At the r2SCAN+U level, HfTi7Si8O28 (C2) (remark: the magnetic order is undecided) shows a magnetic moment per atom of 0.05 μB per atom. At the r2SCAN+rVV10 level, CuHg2AlSe4 (I-42m) shows a magnetic moment per atom of 0.00 μB per atom. According to DFT (r2SCAN), orthorhombic ThHf4N6 (Cmcm) has a magnetic moment per atom of 0.00 μB per atom. According to DFT (r2SCAN), Gd8Lu7IrO24 (P-1) (remark: the magnetic order is undecided) has a magnetic moment per atom of 0.00 μB per atom. According to DFT (r2SCAN), hexagonal HfMn6Si6 (P6/mmm) has a magnetic moment per atom of 0.00 μB per atom. At the r2SCANh level, monoclinic NbSi15B8P8 (C2) shows a magnetic moment per atom of 0.00 μB per atom. According to hybrid DFT (HSE06), triclinic Mn16PdCr7O32 (P1) (remark: the magnetic order is undecided) has a magnetic moment per atom of 0.39 μB per atom. At the DFT (r2SCAN) level, MgAg6Zn6 (R-3) shows a magnetic moment per atom of 0.00 μB per atom.